LiBiTeO6 [Imma], +1% biaxial strain in the (001) plane
functional: r2SCAN
CBM effective mass: 0.37 m₀